Calculated properties

MgO (Fm-3m), Na migration by the vacancy mechanism, rock-salt, on Mg's site, paired with a vacancy of Mg, charge -3 / r²SCAN (remark: The guest and the vacancy have formal charges of one sign, so they may repel, and be kept together only by the definition) / energy barrier for three-dimensional migration 1.75 eV / highest solute-jump saddle-point energy Esp 1.75 eV
4H-carborundum, Si-vacancy-assisted migration of Si-site Ga, doubly negative, unpaired electrons: 3 / r²SCAN (remark: The lowest form has the vacancy as far from the guest as the definition allows, so they may repel, and be kept together only by the definition; At the lowest form or the saddle a carrier is only weakly bound, and spreads over much of the supercell; If the spin changes on the way, to 1 unpaired electrons, the barrier in r2SCAN could be as low as 3.64 eV; If the spin changes on the way, to 1 unpaired electrons, the barrier in HSE06 could be as low as 3.52 eV; this method missed its lab check) / energy barrier for diffusion within the (0 0 1) plane 3.78 eV
PaCoAgO4 (Imma), interstitial Ag (Ag_i) diffusion, ion charge: 1, path: the easiest / r²SCAN+U on a learned potential's paths / activation barrier for hopping 0.09 eV
zinc telluride, interstitial S (S_i) diffusion, doubly negative / HSE / energy barrier for three-dimensional migration 0.99 eV